Calculated properties

dissociative electron capture by gaseous SO(OH)$_2$ to give S(OH)$_2$⁻ and atomic oxygen, parent molecule: sulfurous acid | ωB97M-V//ωB97X-D3(BJ) (remark: not checked against measurements) | 0 K thermochemical threshold energy: 4.97 eV
gas-phase dissociative ionization e⁻ + BaMe → Ba⁺ + CH3 + 2 e⁻ | B2GP-PLYP-D3(BJ)//ωB97X-D3(BJ) (remark: not checked against measurements) | 0 K thermochemical threshold energy: 6.87 eV
reaction Au(PH$_3$)(g) + e⁻ → Au⁻(g) + PH$_3$(g) | ωB97M-V//ωB97X-D3(BJ) (remark: not checked against measurements) | 0 K thermochemical threshold energy: -1.15 eV
gas-phase reaction e + CH$_3$Br → CH$_2$Br + H⁺ + 2e | r²SCAN-D4//ωB97X-D3(BJ) | 0 K thermochemical threshold energy: 17.65 eV